Calculated properties

r2SCAN-L gives AlB6P5As2 [Cm] a DOS within ~0.4 eV of E_F of 0.130 states/eV per atom.
AM05 predicts that the (110) FePdAl2 surface [P4/mmm] (6.2 Å thick layer) has a DOS within ~0.2 eV of E_F of 0.953 states/eV per atom, a spin polarisation in the vicinity of the Fermi level of -51.43 % and a maximum site-projected spin moment of 1.720 μ_B.